When monoclinic FeCaO2Cl (C2/m, monoclinic) (at T = 600 K) is calculated with r2SCAN+U, the phonon frequency below which 50% of the heat is carried is 68 cm^-1 and the phonon frequency below which 90% of the heat is carried is 270 cm^-1.

We ran r2SCAN+U on Cu2NiSnO4 (P2/m) (at 600 K) and found that its phonon frequency below which 50% of the heat is carried is 48 cm^-1 and its phonon frequency below which 90% of the heat is carried is 183 cm^-1.

When monoclinic ZnSiAsP (Cc, monoclinic) (at T = 600 K) is calculated with r²SCAN, the phonon frequency below which 50% of the heat is carried is 48 cm^-1 and the phonon frequency below which 90% of the heat is carried is 107 cm^-1.

When rhombohedral MoY3O6 (R-3, rhombohedral) (at T = 300 K) is calculated with r2SCAN+U, the phonon frequency below which 50% of the heat is carried is 66 cm^-1 and the phonon frequency below which 90% of the heat is carried is 160 cm^-1.

When InAl3P4 (P-43m) (at 600 K) is calculated with r²SCAN, the phonon frequency below which 50% of the heat is carried is 66 cm^-1 and the phonon frequency below which 90% of the heat is carried is 186 cm^-1.

When C40 chromium disilicide (P6_222, hexagonal) (at T = 600 K) is calculated with r²SCAN, the phonon frequency below which 50% of the heat is carried is 175 cm^-1 and the phonon frequency below which 90% of the heat is carried is 344 cm^-1.

When monoclinic MoCaSbO6 (C2/c, monoclinic) (at T = 600 K) is calculated with r2SCAN+U, the phonon frequency below which 50% of the heat is carried is 65 cm^-1 and the phonon frequency below which 90% of the heat is carried is 264 cm^-1.

We ran r²SCAN on mu-Co7Nb6 (at T = 300 K) and found that its phonon frequency below which 50% of the heat is carried is 79 cm^-1 and its phonon frequency below which 90% of the heat is carried is 191 cm^-1.

When monoclinic InPt (C2/m, monoclinic) (at T = 300 K) is calculated with r²SCAN, the phonon frequency below which 50% of the heat is carried is 33 cm^-1 and the phonon frequency below which 90% of the heat is carried is 82 cm^-1.

When monoclinic CuMgSe2O6 (C2/m, monoclinic) (at T = 600 K) is calculated with r²SCAN, the phonon frequency below which 50% of the heat is carried is 63 cm^-1 and the phonon frequency below which 90% of the heat is carried is 225 cm^-1.

We ran r²SCAN on orthorhombic PtNa2O2 (Immm, orthorhombic) (at T = 300 K) and found that its phonon frequency below which 50% of the heat is carried is 91 cm^-1 and its phonon frequency below which 90% of the heat is carried is 189 cm^-1.

We ran r²SCAN on hexagonal ScRbO2 (P6_3/mmc, hexagonal) (at T = 600 K) and found that its phonon frequency below which 50% of the heat is carried is 91 cm^-1 and its phonon frequency below which 90% of the heat is carried is 277 cm^-1.

We ran r2SCAN+rVV10 on tetragonal LaTeCl (P4/nmm, tetragonal) (at T = 300 K) and found that its phonon frequency below which 50% of the heat is carried is 66 cm^-1 and its phonon frequency below which 90% of the heat is carried is 173 cm^-1.

We ran r2SCAN+U on GaCrF6 (R-3) (at 300 K) and found that its phonon frequency below which 50% of the heat is carried is 83 cm^-1 and its phonon frequency below which 90% of the heat is carried is 204 cm^-1.

We ran r²SCAN on KSmP2S6 (P21) (at 300 K) and found that its phonon frequency below which 50% of the heat is carried is 31 cm^-1 and its phonon frequency below which 90% of the heat is carried is 59 cm^-1.

We ran r2SCAN+rVV10 on Ag2In2SeS3 (C2) (at 300 K) and found that its phonon frequency below which 50% of the heat is carried is 35 cm^-1 and its phonon frequency below which 90% of the heat is carried is 93 cm^-1.

When triclinic Al2MnSe3S (P1, triclinic) (at T = 600 K) is calculated with r²SCAN, the phonon frequency below which 50% of the heat is carried is 39 cm^-1 and the phonon frequency below which 90% of the heat is carried is 82 cm^-1.

When monoclinic Li2Cu3Se4O14 (C2/c, monoclinic) (at T = 600 K) is calculated with r²SCAN, the phonon frequency below which 50% of the heat is carried is 39 cm^-1 and the phonon frequency below which 90% of the heat is carried is 111 cm^-1.

We ran r²SCAN on tetragonal ordered Mg0.75Zn0.25O (P4/mmm, tetragonal) (at T = 600 K) and found that its phonon frequency below which 50% of the heat is carried is 88 cm^-1 and its phonon frequency below which 90% of the heat is carried is 383 cm^-1.

When monoclinic TaInSr2O6 (P2_1/c, monoclinic) (at T = 600 K) is calculated with r²SCAN, the phonon frequency below which 50% of the heat is carried is 66 cm^-1 and the phonon frequency below which 90% of the heat is carried is 329 cm^-1.

We ran r2SCAN+rVV10 on monoclinic In2ZnSe2S2 (C2, monoclinic) (at T = 300 K) and found that its phonon frequency below which 50% of the heat is carried is 35 cm^-1 and its phonon frequency below which 90% of the heat is carried is 70 cm^-1.

When monoclinic VTiO4 (C2/m, monoclinic) (at T = 300 K) is calculated with r2SCAN+U, the phonon frequency below which 50% of the heat is carried is 76 cm^-1 and the phonon frequency below which 90% of the heat is carried is 297 cm^-1.

We ran r²SCAN on monoclinic RuLaCa2O6 (Pc, monoclinic) (at T = 300 K) and found that its phonon frequency below which 50% of the heat is carried is 51 cm^-1 and its phonon frequency below which 90% of the heat is carried is 196 cm^-1.

When rhombohedral lithium hexafluoroantimonate(V) (R-3, rhombohedral) (at T = 300 K) is calculated with r²SCAN, the phonon frequency below which 50% of the heat is carried is 47 cm^-1 and the phonon frequency below which 90% of the heat is carried is 180 cm^-1.

When YCoC (P42/mmc) (at 300 K) is calculated with r²SCAN, the phonon frequency below which 50% of the heat is carried is 149 cm^-1 and the phonon frequency below which 90% of the heat is carried is 288 cm^-1.

When rhombohedral Co3B7O13I (R3c, rhombohedral) (at T = 600 K) is calculated with r2SCAN+U, the phonon frequency below which 50% of the heat is carried is 70 cm^-1 and the phonon frequency below which 90% of the heat is carried is 465 cm^-1.

When monoclinic Nb2TiZnO8 (P2, monoclinic) (at T = 300 K) is calculated with r²SCAN, the phonon frequency below which 50% of the heat is carried is 69 cm^-1 and the phonon frequency below which 90% of the heat is carried is 253 cm^-1.

When rhombohedral Ni2Sr3O6 (R-3c, rhombohedral) (at T = 300 K) is calculated with r2SCAN+U, the phonon frequency below which 50% of the heat is carried is 61 cm^-1 and the phonon frequency below which 90% of the heat is carried is 167 cm^-1.

We ran r²SCAN on wurtz-stannite FeCu2SiS4 (at T = 600 K) and found that its phonon frequency below which 50% of the heat is carried is 40 cm^-1 and its phonon frequency below which 90% of the heat is carried is 67 cm^-1.

We ran r2SCAN+rVV10 on orthorhombic ordered Sr0.75Ca0.25S (Cmmm, orthorhombic) (at T = 300 K) and found that its phonon frequency below which 50% of the heat is carried is 56 cm^-1 and its phonon frequency below which 90% of the heat is carried is 140 cm^-1.

We ran r2SCAN+U on triclinic MnVO5P (P-1, triclinic) (at T = 300 K) and found that its phonon frequency below which 50% of the heat is carried is 70 cm^-1 and its phonon frequency below which 90% of the heat is carried is 204 cm^-1.

We ran r²SCAN on monoclinic Nb2RbPS10 (Pc, monoclinic) (at T = 300 K) and found that its phonon frequency below which 50% of the heat is carried is 66 cm^-1 and its phonon frequency below which 90% of the heat is carried is 240 cm^-1.